At the r2SCAN meta-GGA level, an N dangling bond (backed by two Si) near the interface of Si4O5N2 on Si(001) (4.5 Å into the amorphous Si4O5N2 from interface 2) (remark: one site in one model; shallow levels aren't counted) shows a stable charge q for EV ≤ EF ≤ EC of Si of -1 e.

At the TASK level, a Si-O• centre near the interface of SiO2 on Si(001), model 2 (3.8 Å into the amorphous SiO2 from interface 2) (remark: one site in one model; shallow levels aren't counted; its depth differs with its charge) shows a stable charge q for EV ≤ EF ≤ EC of Si of -1 e.

At the HSE06 hybrid DFT level, a Si dangling bond (backed by two Si and one O) with added Cl near the interface of La-doped HfO2/SiO2 on Si(001) (0.4 Å into the Si from interface 4, the lower (001) face of Si against SiO2) (remark: one site in one model; shallow levels aren't counted; a lower structure may be missing) shows a stable charge q for EV ≤ EF ≤ EC of Si of 0.00 e.

According to HSE06 hybrid DFT, a Si dangling bond (backed by three Si) with added OH near the interface of HfO2 on Si(001) (0.7 Å into the Si from interface 2, the lower (001) face of Si against HfO2) (remark: one site in one model; shallow levels aren't counted; a lower structure may be missing; the passivant also bonds to other atoms; a nearby site is lower; a lower state of another sort isn't counted) has a stable charge q for EV ≤ EF ≤ EC of Si of 0.00 e.